Simulation summary

We ran r2SCAN+U on CuBe4AlO6 (copper beryllium aluminum oxide) (P63/mmc) and found that its mass per unit volume is 3.95 g/cm³ and its signed distance to the hull of all other phases (positive above) is 9 meV per atom.
When Cu3Ir3S8 (copper iridium sulfide) (R-3m) is calculated with r2SCAN, the mass per unit volume is 7.16 g/cm³, the cohesive energy is 4.47 eV atom⁻¹ and the density of states at the Fermi level is 0.62 per eV per atom.
When B3AsO6 (P212121) is calculated with r2SCAN, the mass per unit volume is 2.57 g/cm³ and the cohesive energy is 6.05 eV atom⁻¹.
We ran r2SCAN on PaNiAs (protactinium nickel arsenide) (P-6m2) and found that its mass per unit volume is 11.21 g/cm³, its signed distance to the hull of all other phases (positive above) is -35 meV per atom, its cohesive energy is 5.56 eV atom⁻¹ and its density of states at the Fermi level is 0.19 per eV per atom.
When intermetallic CsCdBi (P4/nmm) is calculated with r2SCAN+rVV10, the mass per unit volume is 6.64 g/cm³, the cohesive energy is 2.00 eV atom⁻¹ and the density of states at the Fermi level is 0.118 per eV per atom.
When Ca2BeSO4F4 (Amm2) is calculated with r2SCAN+rVV10, the mass per unit volume is 2.98 g/cm³, the signed distance to the hull of all other phases (positive above) is 10 meV per atom and the cohesive energy is 5.38 eV atom⁻¹.
We ran r2SCAN on BiVO4 (P-4) and found that its mass per unit volume is 6.89 g/cm³, its signed distance to the hull of all other phases (positive above) is 30 meV per atom and its cohesive energy is 5.14 eV atom⁻¹. Experimentally, BiVO4 (pucherite, Pbcn) has a density of 6.69 g/cm³.
When niobium iron antimonide (NbFeSb) (P-62m) is calculated with r2SCAN, the mass per unit volume is 8.75 g/cm³, the signed distance to the hull of all other phases (positive above) is 276 meV per atom, the cohesive energy is 4.53 eV atom⁻¹ and the density of states at the Fermi level is 0.77 per eV per atom.
We ran rev-vdW-DF2 on Pt4Br7F9 (Pm) and found that its mass per unit volume is 6.83 g/cm³ and its signed distance to the hull of all other phases (positive above) is 10 meV per atom.
When Zr3Sb (zirconium antimonide) (P42/n) is calculated with PBEsol, the mass per unit volume is 7.34 g/cm³, the signed distance to the hull of all other phases (positive above) is 10 meV per atom and the density of states at the Fermi level is 0.80 per eV per atom.
When CsIr4Al3Ge (P4/nmm) is calculated with r2SCAN+rVV10, the mass per unit volume is 10.83 g/cm³, the signed distance to the hull of all other phases (positive above) is 66 meV per atom, the cohesive energy is 5.88 eV atom⁻¹ and the density of states at the Fermi level is 0.25 per eV per atom.
We ran r2SCAN on RuBe2H6 (C2/m) and found that its mass per unit volume is 2.50 g/cm³, its signed distance to the hull of all other phases (positive above) is 146 meV per atom and its cohesive energy is 3.10 eV atom⁻¹.
We ran r2SCAN on Sr14Ni7O27 (strontium nickel oxide) (P3) and found that its mass per unit volume is 5.45 g/cm³, its signed distance to the hull of all other phases (positive above) is 4 meV per atom and its cohesive energy is 5.07 eV atom⁻¹.
When intermetallic Mn3Ni12Au (P4/mmm) is calculated with r2SCAN, the mass per unit volume is 9.64 g/cm³, the signed distance to the hull of all other phases (positive above) is 45 meV per atom, the cohesive energy is 4.42 eV atom⁻¹ and the density of states at the Fermi level is 0.71 per eV per atom.
We ran r2SCAN+U on GaIrV2O8 (gallium iridium vanadium oxide) (Pnnm) and found that its mass per unit volume is 5.74 g/cm³ and its signed distance to the hull of all other phases (positive above) is 24 meV per atom.
We ran r2SCAN on FeNi2B (iron nickel boride) (Pnma) and found that its mass per unit volume is 8.02 g/cm³, its signed distance to the hull of all other phases (positive above) is 37 meV per atom, its cohesive energy is 5.24 eV atom⁻¹ and its density of states at the Fermi level is 0.53 per eV per atom.